ωB97M-V//ωB97X-D3(BJ) predicts that the gas-phase dissociation HfCl4(SMe2)⁻ → HfCl3(SMe2)⁻ + Cl (remark: not checked against measurements; a ground state's spin is unsure) has a dissociation energy at 0 K of 5.28 eV.
ωB97M-V//ωB97X-D3(BJ) predicts that the reaction BHI₂⁺(g, rearranged) → BI₂⁺(g) + H(g) (remark: not checked against measurements) has a dissociation energy at 0 K of 1.68 eV.
ωB97M-V//ωB97X-D3(BJ) predicts that the gas-phase dissociation Mo(NtBu)2H⁺ → Mo(NtBu)2⁺ + H (remark: not checked against measurements) has a dissociation energy at 0 K of 2.75 eV.
ωB97M-V//ωB97X-D3(BJ) predicts that gas-phase cleavage of the parent ion ReO₃(NH₂)⁺ into the fragment ion ReO₂(NH₂)⁺ and atomic O (remark: not checked against measurements) has a dissociation energy at 0 K of 3.78 eV.
ωB97M-V//ωB97X-D3(BJ) predicts that the dissociation of WFCl₂⁻ into WCl₂⁻ and F in the gas phase (remark: not checked against measurements; a ground state's spin is unsure) has a dissociation energy at 0 K of 5.09 eV.
ωB97M-V//ωB97X-D3(BJ) predicts that the gas-phase dissociation TiCl2(OH)2⁻ → TiCl2(OH) + OH⁻ (remark: not checked against measurements) has a dissociation energy at 0 K of 4.52 eV.
ωB97M-V//ωB97X-D3(BJ) predicts that the neutral loss of WH₂F₃ from rearranged gaseous WH₂F₄⁺ yielding F⁺ (remark: not checked against measurements) has a dissociation energy at 0 K of 13.46 eV.
ωB97M-V//ωB97X-D3(BJ) predicts that the dissociation of SiBr₃⁻ into SiBr₂⁻ and Br in the gas phase (remark: not checked against measurements) has a dissociation energy at 0 K of 3.85 eV.
ωB97M-V//ωB97X-D3(BJ) gives the gas-phase dissociation HfCp2Cl⁻ → HfCp2⁻ + Cl (remark: not checked against measurements) a dissociation energy at 0 K of 5.80 eV.
ωB97M-V//ωB97X-D3(BJ) predicts that the gas-phase dissociation (CH2SiCl2)2⁺ → C2H4Cl3Si2 (SMILES Cl[Si]1C[Si](Cl)(Cl)C1) + Cl⁺ (parent molecule: 1,1,3,3-tetrachloro-1,3-disilacyclobutane) (remark: not checked against measurements) has a dissociation energy at 0 K of 8.06 eV.
ωB97M-V//ωB97X-D3(BJ) gives the gas-phase dissociation AlCl2(OSiMe3)⁺ → AlCl(OSiMe3)⁺ (rearranged) + Cl (remark: not checked against measurements) a dissociation energy at 0 K of 2.38 eV.
ωB97M-V//ωB97X-D3(BJ) predicts that the gas-phase dissociation Si2H4⁻ → SiH2⁻ + SiH2 (parent molecule: disilene) (remark: not checked against measurements) has a dissociation energy at 0 K of 2.55 eV.
ωB97M-V//ωB97X-D3(BJ) predicts that the gas-phase dissociation AlH2(hmds)⁻ → AlH2 + hmds⁻ (hmds: bis(trimethylsilyl)amido) (remark: not checked against measurements) has a dissociation energy at 0 K of 2.45 eV.
ωB97M-V//ωB97X-D3(BJ) predicts that the gas-phase dissociation AlH2(OEt)⁻ → AlH(OEt) + H⁻ (remark: not checked against measurements) has a dissociation energy at 0 K of 2.91 eV.
ωB97M-V//ωB97X-D3(BJ) gives the gas-phase dissociation WO2I⁻ → WOI + O⁻ (remark: not checked against measurements; spin-contaminated) a dissociation energy at 0 K of 8.15 eV.
ωB97M-V//ωB97X-D3(BJ) predicts that the gas-phase unimolecular decomposition of the P(O)H cation to PO + H⁺ (remark: not checked against measurements) has a dissociation energy at 0 K of 5.96 eV.